First-principles data

formula & space group & system & functional & remark & result \\
\hline
Rh & Fm-3m, #225 & lithium diffusing by the vacancy mechanism, substituting for Rh, as a complex with a vacant Rh site & r2SCAN & not checked against measurements & activation energy for migration in three dimensions 1.64 eV; highest transition-state energy among the impurity hops, referenced to the ground-state impurity–vacancy complex 0.52 eV; E_b(solute–vacancy), with E_b > 0 for attraction 0.00 eV \\
zincblende SiGe & - & P_{Si}-V_{Si} pair, an ordered alloy, charge 0, spin 1/2, about C1 symmetry, nucleus: P with 4 Ge at 2.38 to 2.44 Å, part of the defect, 4.58 Å from the atom with the most spin & PBEsol on HSE06 geometries & the ground state is unsure & Voronoi spin population of the atom 0.004 electrons \\
Ru(0001)-(2×2) with 0.25 ML of O in hcp sites & - & N atom (bonded to 2 C and Si) of intact adsorbed SiMe3(NEt2), at a coverage of 0.99/nm² & r2SCAN ΔSCF on r2SCAN+rVV10 geometries & not checked against measurements & initial-state part of the N 1s shift (relative to N bonded to 2 C and Si in gaseous SiMe3(NEt2), after adding the adsorbate-free surface's work function) 1.52 eV \\
H2O2 + SiH(OH)(SiH3)2 reaction yielding H2O + SiH(OH)(SiH3)(OSiH3) in water & - & undissociated species, c = 1 mol/L, pure H2O as implicit solvent only & LC-ωPBE-D3(BJ)/SMD//B3LYP-D4 & checked against only a few measurements & Δ_rG(25 °C) -516.2 kJ mol⁻¹ \\
amorphous InGaZnO4 & - & O atom (bonded to 3 In; 2.74 Å from the defect) at an O vacancy holding one H (charge -1; as H on metal; the missing O was bonded to 2 In and 1 Ga; nearest metals Ga at 2.1 Å, Ga at 2.3 Å, In at 2.6 Å, In at 2.8 Å and In at 3.5 Å) & r2SCAN & such values missed their lab check; a learned potential made the glass; it may ionize in a larger cell; metals trap two of the electrons, and in HSE06 such forms are almost never as stable as charge +1 & oxygen-17 quadrupolar coupling C_Q 5.08 MHz; EFG tensor asymmetry 0.51 \\
Si-terminated PtSi(011) slab with one Mg atom substituted for Si in its uppermost atomic plane & - & c > a > b cell setting & BEEF-vdW on rescaled rev-vdW-DF2 geometries & the same calculation in rev-vdW-DF2 missed its lab check on pure metals & E_f(Mg_Si) with respect to solid Mg and Si -0.79 eV; seg. energy (ref. like site at depth 5.1 Å, negative favors this site) -0.31 eV \\
reaction Ir(MeCp)(chd)* + O* → Ir(chd)* + cyclo[C(CH3)(O)CHCHCHCH]* on Ir(111) & - & chd: 1,3-cyclohexadiene & harmonic transition-state theory on optB88-vdW//rev-vdW-DF2 & the same calculation in rev-vdW-DF2 missed its lab check on barriers; the path may rise further; only an estimate, as no saddle converged & log10 of the forward rate constant in s⁻¹ at 200 °C, per site at unit coverages 5.9; log10 of the forward rate constant in s⁻¹ at 300 °C, per site at unit coverages 7.1; log10 of the forward rate constant in s⁻¹ at 400 °C, per site at unit coverages 7.9; log10(k_rev/s⁻¹) at 300 °C, per site at unit coverages -13.5 \\
aqueous acid attack by H3O⁺ on cluster-modeled low-k organosilicate (Si(OSiH3)2(OH)-CH3) with hydrolytic Si-C bond rupture & - & 3 extra explicit H2O, [etchant] = 1 M, dissociative mechanism & ωB97M-V/SMD//B3LYP-D4 & this method missed its lab check; probably too high, as the hydronium must stay beside the bond & gas-phase electronic energy component of the Gibbs free energy of activation at 25 °C 102.1 kJ mol⁻¹; contribution of implicit solvation to the free energy of activation at 25 °C 31.9 kJ mol⁻¹; ZPE part of the Gibbs barrier (25 °C) 1.0 kJ mol⁻¹; thermal enthalpy contribution to the Gibbs free energy of activation at 25 °C -3.5 kJ mol⁻¹; −TΔS‡ at 25 °C 62.2 kJ mol⁻¹ \\
Cu(111) slab, initially bare, with S surface coverage of 13.7 atoms per square nanometre & - & reaction S(g) → S(surface), 0.66 nm^2 surface supercell & rev-vdW-DF2//r2SCAN+rVV10 & r2SCAN+rVV10 missed its lab check; a rebuilt layer, which a real surface needn't reach & average reaction energy from zero to this coverage -3.95 eV \\
methylated amorphous SiO2 with 2.8 Si-CH3/nm² and 1.4 OH/nm² (model of SiOCH) & - & reaction O-H* + Ir(acac)3 → O-Ir(acac)2* + Hacac (Ir(acac)3 = tris(acetylacetonato)iridium) at a full inhibitor layer of (dimethylamino)trimethylsilane (bound by SiMe3(NMe2) + H* → SiC3H9* + C2H7N; 0.7 per nm²), simulation cell cross-section 1.45 nm² & HSE06-D3(BJ)//r2SCAN+rVV10 & not checked against measurements; one patch of a glass that a learned potential made; the slab may have a lower form & transition-state energy relative to the separated reactants 1.32 eV; reaction energy to the adsorbed products, relative to the separated reactants 0.55 eV; reaction energy between isolated reactants and isolated products 2.31 eV \\
TiN(111) with θ(O) = 1 at the next N sites and θ(H) = 1/3 on top of the O & - & reaction O-[C5H13O2Si]* + HfCl4 → O-HfCl3* + [C5H13O2Si]Cl at a full inhibitor layer of trimethoxy(propyl)silane (bound by Si(nPr)(OMe)3 + H* → SiC5H13O2* + CH4O; 1.8 per nm²), cell footprint 1.62 nm², gas pressure set to 10 Pa & transition-state theory on rev-vdW-DF2//r2SCAN+rVV10 & not checked against measurements; from a constrained structure, not a true saddle; with estimated vibrations & log k (base 10, k in s⁻¹) for the surface reaction from the adsorbed state at 250 °C -27.6 \\
non-crystalline TiO2 with 4.1 surface OH groups per square nanometer & - & reaction O-H* + Ru(dmpd)2 → O-Ru(dmpd)* + Hdmpd (Ru(dmpd)2 = bis(2,4-dimethylpentadienyl)ruthenium), simulation cell cross-section 1.46 nm² & rev-vdW-DF2//r2SCAN+rVV10 & not checked against measurements; one patch of a glass that a learned potential made & reaction energy to the adsorbed products, relative to the separated reactants -1.24 eV; reaction energy between isolated reactants and isolated products 0.57 eV; byproduct desorption energy, E_des 1.80 eV \\
adlayer of CH on Al-terminated γ-TiAl(110) & - & cell cross-section 1.37 nm^2 & rev-vdW-DF2 & not checked against measurements; the surface itself rearranges & E_f per adsorbate at 8.8 nm⁻² (average, referenced to CH4(g) and H2(g)) 1.13 eV \\
interstitial Ga in OSG (SiCOH) (a quarter of bridging linkages CH2) & - & in charge state +1, E_F = (E_VBM + E_CBM)/2, averaged over the most favourable site per cell & PBEsol on r2SCAN geometries & not checked against measurements; the glass is a bond-switching model & E_sol vs. bulk Ga 1.60 eV; solution energy with a gas-phase Ga atom as reference -1.46 eV \\
O vacancy near the interface of HfO2/SiO2 on Si(001) & - & 1.1 Å into the amorphous HfO2 from interface 2, the first interface of SiO2 with HfO2, total charge 0, reaction: the O vacancy + H2 → 2 H on its cations & RPBE & one path at one site in one model; the H2 is bound to the site; a doubtful saddle; no saddle lies above both ends; not checked against measurements & reverse reaction barrier 2.31 eV \\
gas-phase reaction SiH2F2 → SiHF2 + H & - & - & a collision-limit estimate on r2SCAN-D4//PBE0-D3(BJ) with Lindemann falloff & not checked against measurements & common logarithm of an upper bound to k in s⁻¹ at 300 °C, N2 bath gas at 100 Pa -20.3 \\
S in place of one Al atom 4.9 Å below the Al/Sc-terminated Al3Sc(111) surface & - & - & BEEF-vdW on rescaled rev-vdW-DF2 geometries & the same calculation in rev-vdW-DF2 missed its lab check on pure metals & E_f(S_Al) referenced to H2S(g) − H2(g) and solid Al 0.36 eV \\
baddeleyite-type HfO2 & - & point defect Sn_{Hf}, neutral, defect concentration 1 × 10²⁰ cm⁻³ & HSE06 (partly with r2SCAN force constants) + T-matrix and Boltzmann transport & the same calculation in r2SCAN missed its lab check; the host's anharmonic force constants fit less well than usual & mean phonon-defect scattering rate τ⁻¹ at a frequency of 1.5 THz 1.8 ns⁻¹; mean phonon-defect scattering rate τ⁻¹ at a frequency of 2 THz 6.8 ns⁻¹; mean phonon-defect scattering rate τ⁻¹ at a frequency of 3 THz 16 ns⁻¹; mean phonon-defect scattering rate τ⁻¹ at a frequency of 4 THz 22 ns⁻¹; mean phonon-defect scattering rate τ⁻¹ at a frequency of 6 THz 25 ns⁻¹; mean phonon-defect scattering rate τ⁻¹ at a frequency of 8 THz 36 ns⁻¹ \\
4-layer MoSe2 with AbA BcB AbA BcB stacking & - & stacking order: bottom → top, anions: uppercase, doping: symmetric dual gate, carrier temperature: 300 K, geometry: fixed & rev-vdW-DF2 with spin-orbit coupling & not checked against measurements & fraction of holes in layer 1 from the bottom at p = 3×10¹³ cm⁻² 0.17; fraction of holes in layer 2 from the bottom at p = 3×10¹³ cm⁻² 0.34; fraction of holes in layer 3 from the bottom at p = 3×10¹³ cm⁻² 0.28; fraction of holes in layer 4 from the bottom at p = 3×10¹³ cm⁻² 0.21; fraction of holes in layer 1 from the bottom at p = 1×10¹³ cm⁻² 0.12; fraction of holes in layer 2 from the bottom at p = 1×10¹³ cm⁻² 0.41 \\
Tc + Cd system (two neutral atoms in free space) & - & spin treatment: unrestricted, state: lowest found & scalar-relativistic Hartree-Fock & unlike r2SCAN's & net unpaired electron count at an internuclear distance of 0.45 Å 5; net unpaired electron count at an internuclear distance of 0.6 Å 3; net unpaired electron count at an internuclear distance of 0.7 Å 3; net unpaired electron count at an internuclear distance of 1.4 Å 3; net unpaired electron count at an internuclear distance of 1.5 Å 3; net unpaired electron count at an internuclear distance of 1.6 Å 5 \\
a-C:H (36 at.% H, C96H54) & - & one CO molecule, lowest-energy interstitial site of one cell, centre 2.67 Å from the nearest pristine host atom, shortest contact with the host O···H 2.52 Å & PBE0-D3(BJ) on r2SCAN+rVV10 geometries & not checked against measurements; the glass is a bond-switching model; for the intact gas, which may also react with the glass & gas insertion energy E_ins (w.r.t. the free gas, negative for binding) -0.33 eV \\
amorphous In-Ga-Zn oxide (In:Ga:Zn = 4:2:3) & - & O atom (of a hydroxyl; neighbours In at 2.23 Å (which has 5 O), In at 2.26 Å (6 O), In at 2.31 Å (5 O); H at 0.995 Å; 1.0 Å from the defect) at interstitial H (charge +1; as a hydroxyl; nearest metals In at 2.6 Å, In at 2.6 Å, In at 2.7 Å, Ga at 2.8 Å and In at 3.0 Å) & r2SCAN with half a core hole & such values missed their lab check; a learned potential made the glass & chemical shift of the O K absorption edge onset vs. the same atom with the defect absent 2.01 eV; O K-edge XANES centroid shift (same atom, with defect minus without) 1.38 eV \\
gas-phase reaction LaCl3(NHMe2) → LaCl3 + HNMe2 & - & - & CCSD(T)//PBE0-D3(BJ) & not checked against measurements & BDE_298 141.7 kJ mol⁻¹ \\
amorphous indium gallium zinc oxide with an atomic ratio of In:Ga:Zn = 1:1:2 & - & In atom (bonded to 5 O; 2.77 Å from the defect) at interstitial H (charge +1; as a hydroxyl; nearest metals Zn at 2.6 Å, In at 2.6 Å, In at 2.8 Å, Zn at 2.8 Å and Ga at 3.0 Å) & LAK on r2SCAN geometries & such values missed their lab check, which had only other elements; a learned potential made the glass & C_Q(¹¹⁵In) 136 MHz \\
gaseous GaS & - & name: gallium monosulfide & binary-encounter-Bethe (BEB) theory on Hartree-Fock orbitals with an ωB97M-V threshold & not checked against measurements & Maxwellian-averaged ionization rate coefficient at an electron temperature of 2 eV 5.1e-16 m³/s; Maxwellian-averaged ionization rate coefficient at an electron temperature of 3 eV 3.4e-15 m³/s; Maxwellian-averaged ionization rate coefficient at an electron temperature of 5 eV 1.7e-14 m³/s; Maxwellian-averaged ionization rate coefficient at an electron temperature of 10 eV 7.1e-14 m³/s \\
hydrogen-terminated germanium (100)-(2×1) with one hydrogen atom at each end of every dimer & - & band of the umbrella of CH3 bonded to C (mixed with the wag of CH2 bonded to C and N; 3 modes per cell) at the reacting site after the step Ge-H* + Hf(NEtMe)4 → Ge-Hf(NEtMe)3* + HNEtMe, supercell cross-section 1.3 nm² & PBEsol & not checked against measurements; the product may have lower forms; rough, from few k-points & in-plane IR intensity per cell (x + y) 9.4 km/mol \\
bixbyite In2O3 & Ia-3 & Li on In's site, on the In site with 6 O neighbours at a mean 2.19 Å, net spin 1 μB at charge -1 and 0 μB at charge -2 & HSE06 & one charge is never the lowest (negative U); the carrier changes its orbital on the way; such barriers missed their lab check, and real ones can be far lower & electron capture barrier E_b (classical, CCD, initial charge state q = -1) 0.00 eV; activation barrier for capture of an electron at charge -1, Marcus model 0.01 eV \\
gas-phase dissociative electron attachment e⁻ + V(OMe)4 → V(OMe)3⁻ + OCH3 & - & - & B2GP-PLYP-D3(BJ)//ωB97X-D3(BJ) & not checked against measurements & thermochemical onset at 0 K 3.05 eV \\
gas-phase dissociation AlMe2(SiH3)⁺ → AlMe2 + SiH3⁺ & - & - & ωB97M-V//ωB97X-D3(BJ) & not checked against measurements & dissociation energy at 0 K 2.70 eV \\
In_i in amorphous Ta2O5 & - & Fermi energy at midgap & PBEsol on r2SCAN geometries & not checked against measurements; a learned potential made the glass & minimum-energy charge state q 3 e \\
gas-phase negative ion formation via e⁻ + SiOI2 → SiI2 + O⁻ & - & - & PBE0-D3(BJ)//ωB97X-D3(BJ) & not checked against measurements & thermochemical onset at 0 K 3.99 eV \\
SiH4 adsorbed on Si-terminated tetragonal MoSi2(112) precovered with 14.5 F per nm² & - & 1.24 nm² cell & RPBE//rev-vdW-DF2 & the same calculation in rev-vdW-DF2 missed its lab check on clean surfaces; the surface itself rearranges; the layer has a lower arrangement that the search missed; may include a further rebuilding of the surface & adsorption energy (negative values indicate binding) 0.29 eV; adsorption energy penalty vs. the clean surface (positive = weaker binding) 0.19 eV \\